Formula	Symmetry	System	Functional	Remark	Result
orthorhombic FeIr$_{2}$Co intermetallic	Pmmn, no. 59	+1% biaxial strain parallel to (001)	DFT (PBEsol)	-	mean density of states in a window of roughly ±0.2 eV centred on E$_{F}$ 1.251 states/eV per atom; spin polarization near the Fermi level 25.83 %; maximum local spin moment 1.987 μ_B; strain energy per atom 4.174 meV/atom; mean in-plane stress (negative in compression) 5.541 GPa
orthorhombic Cu$_{5}$Fe intermetallic	Cmmm, no. 65	-	hybrid DFT (HSE06)	-	formation enthalpy 0.06 eV atom⁻¹
PtNi	Pmmn	+1% uniaxial strain along [001]	DFT (PBEsol)	-	strain energy per atom 0.897 meV/atom; stress along the uniaxial loading direction (positive for tension) 1.915 GPa
rhombohedral ScLuB$_{2}$O$_{6}$	R$\bar{3}$, no. 148	-	DFT (PBEsol)	-	CBM effective mass 1.70 m_0
monoclinic MnCo$_{2}$Pt$_{5}$Ni$_{2}$ intermetallic	P2/m, no. 10	-	PBEsol+DMFT	-	largest screened d-shell local moment in the paramagnetic phase 3.717 μ_B; largest instantaneous d-shell magnetic moment 3.857 μ_B
Zn4S3Te	Pm	-	Stillinger-Weber (force field)	without LO-TO splitting	highest Γ-point phonon frequency 447 cm-1
trigonal Hg$_{4}$Cd$_{2}$S$_{3}$Se$_{3}$	P3m1, no. 156	biaxially strained by +3.6% in the (0001) plane, cell otherwise fixed	DFT (r2SCAN)	-	average nearest-neighbor distance ⟨d$_{NN}$⟩ 2.644 Å; shortest bond length from Hg to its first coordination sphere 2.613 Å; d$_{max}$ from Hg to its first coordination shell 2.727 Å
trigonal cesium rubidium tin fluoride CsRbSnF$_{6}$	P312, no. 149	-	PBEsol+D3(BJ)	doubtful: it relaxed to a cell whose proportions differ from the given one's by over 8%	formation enthalpy -2.93 eV atom⁻¹
tetragonal HfFe$_{2}$Pd$_{9}$ intermetallic	P4/mmm, no. 123	-1% biaxial strain parallel to (110)	DFT (PBEsol)	-	cell volume per atom 14.4 Å^3/atom
tetragonal Mg$_{3}$BN$_{3}$	P4/mmm, no. 123	-	SOGGA11	-	modulus of rigidity (Hill average) 42.40 GPa; Hill-averaged Young's modulus 113.4 GPa; single-crystal elastic constant C11 259.9 GPa; single-crystal elastic constant C12 31.95 GPa; single-crystal elastic constant C13 51.60 GPa; single-crystal elastic constant C33 258.9 GPa
trigonal Mn$_{4}$NiCu$_{5}$ intermetallic	P3m1, no. 156	-	MACE-MPA-0 (machine-learned potential)	not the ground state	B$_{0}$ 88 GPa
C10H8BrAs3O2	P21/m	-	DFT-LDA	-	CBM effective mass 3.21 m_0
tetragonal Fe$_{3}$Pt$_{12}$Al intermetallic	P4/mmm, no. 123	+2.25% biaxial strain parallel to (001)	EAM (force field)	-	cell volume per atom 14.3 Å^3/atom
rhombohedral AgZnIn$_{2}$ intermetallic	R$\bar{3}$m, no. 166	-1.2% biaxial strain parallel to (0001)	hybrid DFT (HSE06)	doubtful: the k-mesh, or the interpolation on it, may be too coarse	mean density of states in a window of roughly ±0.2 eV centred on E$_{F}$ 0.243 states/eV per atom; mean Fermi speed 10.52 10⁵ m/s
tetragonal MgMnCoPt intermetallic	P$\bar{4}$2m, no. 111	-	MACE-MPA-0 (machine-learned potential)	-	modulus of rigidity (Hill average) 48.57 GPa; Hill-averaged Young's modulus 131.0 GPa; maximum phonon frequency at Γ (simulation cell) 355.1 cm-1; ΔE vs. F$\bar{4}$3m order 16.87 meV/atom; ν$_{VRH}$ 0.349
Ag4In3SbO4S4	I4mm	-	TM	doubtful: it includes the strain energy of another functional's geometry	formation enthalpy -0.68 eV atom⁻¹